With r2SCAN with HSE06 band edges, we obtain for Ge_Zr in baddeleyite (zirconia) a zero-phonon transition energy for hole capture by the q = -2 defect of 3.51 eV, a d_FC (hole capture, initial charge state -2) of 0.93 eV, an average phonon energy for hole capture in charge state -2 of 66 meV, a lower bound on the HR factor for hole capture at charge -2 of 14.1, a ΔE_b (classical, nonradiative hole capture, q = -2) of 1.78 eV and an emission linewidth at 300 K for hole capture by the -2 charge state of 0.63 eV.